Simulation summary

crystal	space group	case	theory	remark	magnetization M [μB per atom]	lab value
Ni2PtMnN	P4/mmm	spiral magnetic structure, 120° turn angle	DFT-LDA	-	0.00	-
SnIrCoMg	F-43m	under biaxial strain of +3% in the (110) plane	GGA-PBEsol	-	0.09	-
NaNiTl2F6	I4/mmm	-	r²SCAN	-	0.10	-
PtNi3Mn	I4mm	in the MnNi3Co lattice	GGA-PBEsol	-	0.53	-
Cu2EuSi2	I4/mmm	-	PBEsol+SOC	-	1.32	-
ordered Mg0.5Zn1.5CuO3	P31m	-	MN15-L	-	0.17	-
Fe2NbV3	P4/mmm	-	LDA+SOC	-	0.18	-
SnPt6Co	P4/mmm	under biaxial strain of +2% in the (001) plane	DFT-LDA	-	0.41	-
Al3Mn	P42/mnm	-	PBEsol+SOC	-	0.25	-
PdCo4Ni	P3m1	in the PtCo4Pd lattice	DFT-LDA	-	1.30	-
AlPtCoRu	F-43m	-	WC	-	0.40	-
Ni6ZnIn	P-6m2	spins alternating (0001) planes	r²SCAN	-	0.30	-
PtSnVS6	Cm	-	OFR2	-	0.11	-
AlGa2Ni4Gd	R-3m	-	r²SCAN	-	0.89	-
TaNbFe4Pt2	P4/mmm	spins ferromagnetic	r²SCAN	-	0.72	-
Heusler NbCo2Al	Fm-3m	at 8 GPa	HSE	-	0.50	NbCo2Al (Fm-3m) at ambient pressure: saturation moment per atom = 0.338 μB (at 4.2 or 5 K)
Co4SiGe	Pmn21	-	DFT-LDA	-	0.17	-
oxygen	P42/mnm	-	rVV10	-	1.00	-
Ni2Pt3Ir5	Cm	Cm configuration, 52% heteroatomic pairs	GGA-PBEsol	-	0.05	-
Fe3Cr3Ge2	R32	in the Cr3Mo3Ge2 lattice	GGA-PBEsol	-	0.70	-
VZnInF6	P312	ferromagnetically ordered	SCAN	-	0.22	-
PtCo3Mn4	P4/mmm	in the Mn4Co3Ni lattice	HSE	doubtful: the cells may be in different spin or electronic states, so their differences needn't come from the stated change	2.22	-
PdCo3Mn4	P4/mmm	-	GGA-PBEsol	-	2.12	-
CdMnPbF6	P312	in the PbMnZnF6 lattice	rSCAN	-	0.56	-
SnAlFe	I4mm	under biaxial strain of +2.25% in the (001) plane	WC	-	0.33	-
Co6Hf2B	Fm-3m	under biaxial strain of +1.5% in the (001) plane	GGA-PBEsol	-	0.25	-
AgMnInTe3	Cm	spins 120° spiral	B3LYP	-	0.00	-
Cu3Fe	I4/mmm	in the FeIr3 lattice	r2SCAN+rVV10	-	0.83	-
Fe2Co3Ge	P-3m1	-	SCAN	-	1.82	-
Ni2Pd	P-3m1	-	WC	-	0.57	-
vanadium oxide dichloride	C2/m	-	r2SCAN+rVV10	-	0.25	-
Fe5Te4	I4/m	-	GGA-PBEsol	-	1.26	-